First-principles data

According to r2SCAN+rVV10, rock salt-type AlN:Be,Si (16.7% Be, 16.7% Si, relative to all cations) (zero pressure, one Al32Be8Si8N48 SQS) has an average AIM (Bader) charge of Al of 2.55 e, an average AIM (Bader) charge of Si of 3.18 e, an average AIM (Bader) charge of Be of 1.75 e and an average AIM (Bader) charge of N of -2.52 e.
According to r2SCAN, V_O+F near the interface of the Hf0.5Zr0.5O2/SiO2/Si(001) stack (d = 0.1 Å into a-Hf0.5Zr0.5O2 from the first SiO2/Hf0.5Zr0.5O2 interface (interface 2)) (remark: one site in one model; the defect moves or rebonds away from this site; includes a wider rearrangement of the stack; a lower state of another sort isn't counted; a lower structure may be missing; not checked against measurements) has a passivation reaction energy referenced to molecular F2 (EF at Si mid-gap, negative = exothermic) of -5.05 eV and an energy of the passivation reaction consuming HF and liberating 1/2 H2, for a Fermi level in the middle of the Si gap (negative values exothermic) of -2.23 eV.
According to PBEsol ΔSCF on r2SCAN+rVV10 geometries, an F atom (bonded to Si; one of 2 alike) of intact adsorbed SiF2 on OH/H-terminated Si(100)-(2×1) (one of each per dimer, all OH on the same side of the dimer row) (at a coverage of 0.85/nm²) (remark: not checked against measurements; the surface is metastable, as it has a lower form; at best metastable, as a reacted form is lower) has a F 1s binding energy minus that of F bonded to Si in gaseous SiF2 of -3.44 eV.
According to optB88-vdW//rev-vdW-DF2, C adatoms on Al-terminated D023-ZrAl3(110) (in-plane cell area 1.47 nm²) (remark: not checked against measurements; the surface itself rearranges; at best metastable in rev-vdW-DF2; lies above a mixture of thinner and denser layers in rev-vdW-DF2; may be far too high, as forms that rebuild the surface were set aside) has an integral formation energy per adsorbate at 8.2 nm⁻², CH4(g)/H2(g) references of 1.78 eV.
According to harmonic transition-state theory on rev-vdW-DF2, the elementary step CH3CH(CH3)OH* → CH3CH(CH2)OH* + H* on the Ir(111) surface precovered by 2.5 Me-amd nm⁻² (1.61 nm² cell, Me-amd: N,N'-dimethylacetamidinate) (remark: this method missed its lab check on clean surfaces' barriers; any barrier to entering the layer is left out; may be too fast, as any rise to the separated fragments isn't counted) has a log10 of the reactive sticking coefficient at 300 °C, neglecting site blocking by the layer of -5.9.
At the PBEsol on HSE06 geometries level, Ni_Y in cubic Y2O3 (charge -1, spin 1, on the Y site with 6 O at a mean 2.28 Å, about S6 symmetry, nucleus: O with 3 Y at 2.22 to 2.29 Å and 1 Ni at 2.24 Å, 2.24 Å from the atom with the most spin, mean of 6 alike) shows a ¹⁷O isotropic hyperfine coupling constant of -14.8 MHz, a ¹⁷O dipolar hyperfine coupling T (A∥ = a_iso + 2T) of -5.43 MHz, a nuclear quadrupole coupling constant of ¹⁷O of -2.79 MHz and an atomic spin population (Voronoi partitioning) of 0.063 electrons.
At the ωB97M-V/SMD//B3LYP-D4 with no outer waters level, the aqueous equilibrium [Bi(C2H8NO)(OH)(H2O)5]³⁺ + C2H7NO ⇌ [Bi(C2H6NO)(C2H8NO)(H2O)4]³⁺ + 2 H2O (ligand, in any protonation state: ethanolamine) (remark: this method missed its lab check; the method's mean absolute error on like measurements is 9.3 log units) shows a log10 of the stability constant at 25 °C of 8.8 and a standard-state reaction Gibbs free energy (25 °C) of -50.2 kJ mol⁻¹.
According to r2SCAN+rVV10 with HSE06 band edges, Rh on Bi's site in rhombohedral Bi2Te3 [R-3m] (with the pure elements as reservoirs) (remark: not checked against measurements) has a formation energy (EF = Eg/2) of 0.46 eV and a most stable charge state with the Fermi level at midgap of 0.00 e.